r2SCAN+rVV10 predicts that a neutral F vacancy in YSeF [P4/nmm] (24-atom cell) has a theoretical max. energy gap near EF of 0.542 eV and a theoretical occupied-unoccupied gap of 0.115 eV.
DFT (r2SCAN) predicts that the CoPt (11-20) surface [R3m] (6.7 Å film) has a density of electronic states g(E) within roughly 0.2 eV on either side of the Fermi level of 0.873 states/eV per atom, a spin polarisation near the Fermi level of -42.35 % and a largest single-site spin moment (m_max) of 2.241 μ_B.
DFT-PBEsol predicts that a substitutional Sb impurity at the Pt site (Sb_Pt) in CaPt2O4 [P42/mmc] (1 in 8) has a substitution energy E_sub of -1.9 eV.
DFT (r2SCAN) predicts that the LiTlSe2 (110) surface [I-42d] (8.4 Å film) has a CBM depth below vacuum of 4.6 eV.
DFT (LDA) gives β1-trinickel silicide a density of electronic states g(E) within roughly 0.4 eV on either side of the Fermi level of 0.628 states/eV per atom.
DFT (r2SCAN) predicts that a neutral Sc vacancy (3-fold site) in Sc3N2 [P-3m1] (35-atom cell, Sc-rich) has an E_f of 3.2 eV.
HISS predicts that a sheet of CaBi2S4 has a CBM depth below vacuum of 4.8 eV.
rev-vdW-DF2 predicts that TaMoN [R3m] has a density of electronic states g(E) within roughly 0.2 eV on either side of the Fermi level of 0.607 states/eV per atom and a mean magnitude of the group velocity on the Fermi surface of 3.704 10⁵ m/s.
r2SCAN+rVV10 gives ordered WSe0.5S0.25Te1.25 [Cm] a reciprocal of the direction-averaged inverse hole effective mass of 1.365 mₑ and an enthalpy of mixing ΔH_mix from the Cm end members W4Se3Te5 and W4S3Te5 of 1.645 meV atom⁻¹.
DFT (r2SCAN) gives a neutral Cu-on-Mg antisite in SrMgCu2Si2 [P-3m1] (24-atom cell, from the pure elements) an E_f of 0.8 eV.
DFT (LDA) predicts that neutral O at an interstitial site (O_i) in ordered Ag7Sn0.5Ge0.5 [Amm2] (32-atom cell) has a density of electronic states g(E) within roughly 0.4 eV on either side of the Fermi level of 0.292 states/eV per atom.
hybrid DFT (HSE06) predicts that a substitutional Ag impurity at the Au site (Ag_Au) (5-fold site) in Ba2Au3Zn4Ge [P-4m2] (6.67% Ag) has a density of electronic states g(E) within roughly 0.4 eV on either side of the Fermi level of 0.393 states/eV per atom.
hybrid DFT (HSE06) gives Gd2Si2O7 [P21/c] a magnetic moment per atom of 1.3 μB per atom.
vdW-DF3-opt1 predicts that the Ta2Ni3Zn (10-10) surface [P63/mmc] (12.6 Å film) has a density of electronic states g(E) within roughly 0.2 eV on either side of the Fermi level of 1.109 states/eV per atom.
N12 predicts that the Rb2AsOF5 (100) surface [I4mm] (5.9 Å film) (remark: doubtful: it includes the strain energy of another functional's geometry) has a γ_surf of 0.1 J m⁻².
hybrid DFT (HSE06) predicts that Se substituting for Br (2-fold site) in KBr3 [R-3m] (1 in 24) (remark: doubtful: the run may have ended in a false, metastable or unconverged electronic or spin state) has a substitution energy E_sub of 1.4 eV.